{"formula": "3C-silicon carbide", "sg": "F-43m", "case": "pair made of a C monovacancy and B incorporated on the C sublattice (V_C–B_C), 3C polytype, charge 0, spin 1/2, about Cs symmetry, nucleus: Si with 3 C at 1.86 to 1.91 Å, 3.19 Å from the atom with the most spin, mean of 2 alike", "xc": "HSE", "net spin on the atom (in its Voronoi cell) [electrons]": 0.147, "net s spin on the atom (in its PAW sphere) [electrons]": 0.013, "net p spin on the atom (in its PAW sphere) [electrons]": 0.044, "net d spin on the atom (in its PAW sphere) [electrons]": 0.007}
{"formula": "Q³ α-cristobalite SiO2(101) surface (4.9 SiOH nm⁻²)", "case": "band of the bend of OH bonded to Hf and Si (one mode per cell) at the reacting site before the step O-HfI3* + H2S → O-HfI2(SH)* + HI (earlier: HfI4 binds at O-H and loses I as HI), cell covering 1.6 square nanometres", "xc": "r²SCAN+rVV10", "remark": "such values missed their lab check in r2SCAN+rVV10", "harmonic wavenumber [cm-1]": 1148, "harmonic wavenumber with D in place of H [cm-1]": 872}
{"formula": "the gas-phase ligand exchange Al(CH3CH(CH3)O)(CH3)2 + GeH4 → AlH(CH3CH(CH3)O)(CH3) + GeH3CH3", "xc": "transition-state theory with Eckart tunneling on PW6B95-D3(BJ)//ωB97X-D3(BJ)", "remark": "not checked against measurements", "log10 of the rate constant in cm³ molecule⁻¹ s⁻¹ (100 °C, high-pressure limit)": -32.2, "log10 of the rate constant in cm³ molecule⁻¹ s⁻¹ (200 °C, high-pressure limit)": -28.5, "log10 of the rate constant in cm³ molecule⁻¹ s⁻¹ (300 °C, high-pressure limit)": -26.1, "log10 of the rate constant in cm³ molecule⁻¹ s⁻¹ (400 °C, high-pressure limit)": -24.3}
{"formula": "surface reaction TiCl* → Ti* + Cl* on the Si/Ti-terminated Ti5Si3(0001) surface", "xc": "harmonic transition-state theory on r²SCAN+rVV10//rev-vdW-DF2", "remark": "the same calculation in rev-vdW-DF2 missed its lab check on barriers; run without spin, with rev-vdW-DF2's change with spin added; the program warned about an electronic state", "log10 of the backward rate constant in s⁻¹ (300 °C, per site at unit coverages)": 5.3}
{"formula": "amorphous ternary oxide containing indium and gallium in a mole ratio of 1 to 2", "case": "In atom (bonded to 6 O; to 7 O without the defect; 2.38 Å from the defect) at an O vacancy (charge +2; the missing O was bonded to 2 In and 2 Ga; nearest metals Ga at 2.3 Å, In at 2.4 Å, Ga at 2.4 Å, In at 2.4 Å and Ga at 3.3 Å)", "xc": "LAK on r²SCAN geometries", "remark": "such values missed their lab check, which had only other elements; a learned potential made the glass", "quadrupole coupling C_Q of ¹¹⁵In [MHz]": 124}
{"formula": "Sb-doped Zn2SnO4 (P4122) with 3.12% of the Zn sites substituted (7.7×10²⁰ cm⁻³)", "case": "dopants: neutral and periodic, site neighbors: 4 O, lattice: undoped r2SCAN, site symmetry: 2, SOC: off", "xc": "r²SCAN", "remark": "not checked against measurements", "Fermi level above the conduction band edge (undoped host with as many electrons in jellium) [eV]": 0.969}
{"formula": "otherwise clean GaN(10-10)", "case": "reaction GaCl3(g) + NH2* → NH(GaCl2)* + HCl(g) (exchange with a surface group; the two bonds swap partners) at a surface Ga atom, a neighbouring N bears H, 1.32 nm² cell", "xc": "ωB97M-V//r²SCAN+rVV10", "remark": "not checked against measurements; other bonds change too", "reaction energy (from the separated reactants to the separated products) [eV]": -1.05}
{"formula": "Si0.5Ge0.5(100)-(2×1), with one H on each dimer atom", "case": "etch step (*Ge)2(*SiH)Ge• + Cl2(g) → (*Ge)2(*SiH)GeCl + Cl(g) (the dangling bond taking Cl from Cl2), 1.22 nm² cell", "xc": "RPBE//r²SCAN+rVV10", "remark": "not checked against measurements; one random arrangement of the alloy; other bonds change too; without the halogen atom's spin-orbit coupling", "reaction energy (from the separated reactants to the separated products) [eV]": -0.85, "reaction energy (from the separated reactants to the adsorbed products, before desorption) [eV]": -2.17}
{"formula": "gaseous SnH(OMe)2", "case": "name: hydridodimethoxotin", "xc": "binary-encounter-Bethe (BEB) theory on G0W0 levels//ωB97X-D3(BJ)", "remark": "not checked against measurements", "total electron-impact ionization cross section at 10 eV [Å²]": 0.138, "total electron-impact ionization cross section at 12 eV [Å²]": 0.745, "total electron-impact ionization cross section at 15 eV [Å²]": 2.13, "total electron-impact ionization cross section at 20 eV [Å²]": 5.23, "total electron-impact ionization cross section at 30 eV [Å²]": 9.65, "total electron-impact ionization cross section at 50 eV [Å²]": 13.3}
{"formula": "polar Pca2₁ phase of ZrO2 with 6.25 cat.% Mg and compensating vacancies on 3.12% of O sites", "case": "ε = +2% (biaxial), (001) film, Zr30Mg2O62 SQS supercell, uniform P reversal, spacer and polar layers trading places", "xc": "r²SCAN", "remark": "the same calculation in r2SCAN+rVV10 missed its lab check; real films switch at far lower fields", "intrinsic coercive field from the path's steepest slope (forward) [MV/cm]": 42.0, "intrinsic coercive field from the path's steepest slope (backward) [MV/cm]": 18.8}
{"formula": "gas-phase ligand-exchange reaction Al(CH3)2Cl + SiH(CH3)3 → AlH(CH3)2 + SiCl(CH3)3", "xc": "PW6B95-D3(BJ)//ωB97X-D3(BJ)", "remark": "not checked against measurements", "reaction enthalpy at 298 K [kJ/mol]": 58.9}
{"formula": "ordered Hf0.5Zr0.5O2", "sg": "Pc", "case": "S incorporated on the O sublattice (S_O), polar orthorhombic phase, Hf and Zr in alternate (001) planes, charge +3, spin 1/2, on the O site with 2 Hf and 1 Zr at a mean 2.11 Å, about C1 symmetry, nucleus: Zr with 7 O at 1.97 to 2.37 Å, 4.38 Å from the atom with the most spin", "xc": "HSE", "remark": "this charge is never the stable one; the isotropic part is numerically unsure by about 3 MHz; the isotropic part lacks core polarization", "principal ⁹¹Zr hyperfine value (smallest in size) [MHz]": 0.14, "principal ⁹¹Zr hyperfine value (middle in size) [MHz]": 0.32, "principal ⁹¹Zr hyperfine value (largest in size) [MHz]": -14.0}
{"formula": "diamond (carbon)", "case": "pair made of S at a substitutional site and Be at a substitutional site (S_C–Be_C), charge 0, atom: S with 3 C at 1.70 to 1.71 Å and 1 Be at 1.76 Å, part of the defect", "xc": "r²SCAN ΔSCF", "remark": "such values missed their lab check, which had only other elements; one k-point can split like atoms by about 0.3 eV", "core-level S 2p binding-energy shift (relative to S on C's site at charge +2) [eV]": -3.67, "initial-state part of the S 2p shift (relative to S on C's site at charge +2) [eV]": -3.82, "final-state (screening) part of the S 2p shift (relative to S on C's site at charge +2) [eV]": 0.15}
{"formula": "zircon-type ZrSiO4", "case": "pair made of P incorporated on the Si sublattice and Al incorporated on the Si sublattice (P_Si–Al_Si), charge +1, spin 1/2, about Cs symmetry, nucleus: P with 4 O at 1.54 Å, part of the defect, 5.24 Å from the atom with the most spin", "xc": "DD-PBE0 on HSE06 geometries", "net spin on the atom (in its Voronoi cell) [electrons]": 0.000}
{"formula": "gas-phase dissociative ionization e⁻ + Y(NMe2)3 → Y(NMe2)2 + NMe2⁺ (rearranged) + 2 e⁻", "xc": "PBE0-D3(BJ)//ωB97X-D3(BJ)", "remark": "not checked against measurements", "thermochemical threshold energy at 0 K [eV]": 9.23}
{"formula": "Pt(MeCp)Me3 adsorbed on aminated monoclinic HfO2(001), with 3.8 bridging NH2 and 3.8 bridging OH per nm²", "case": "coverage 0.95 × 10¹⁴ cm⁻², molecular state", "xc": "rev-vdW-DF2//r²SCAN+rVV10", "remark": "not checked against measurements; the surface is metastable, as it has a lower form", "adsorption energy (negative if bound) [eV]": -0.55}